Crystal, Symmetry, Theory, Reflectance dip wavelength [nm], Reflectivity at the dip [%]
Mg3Pd4Al2, P-3m1, r2SCAN, 460, 30
Cu₄Pd₂Ca₂P₅, I4/mmm, r2SCAN, 720, 31
Ni₇As₂Te, I4/mmm, r2SCAN, 470, 39
Pd₂NbTa, Pmmm, r2SCAN, 420, 45
NiSrAs, P6̄m2, r2SCAN, 610, 43
Ba3Ag4Sn4, Immm, r2SCAN, 500, 38
ZnAu₆Ba₂Si, Fm3̄m, r2SCAN, 550, 27
Cu₄PdSc₅, P4/mmm, r2SCAN, 460, 26
La₂CaSe₃, Immm, r2SCAN+rVV10, 440, 9
Co₂Hf₂Y, I4/mmm, r2SCAN, 650, 49
Pd₂Sr₃O₅, Immm, r2SCAN, 410, 17
InY₈Sb₃Te₄, R3̄m, r2SCAN+rVV10, 690, 27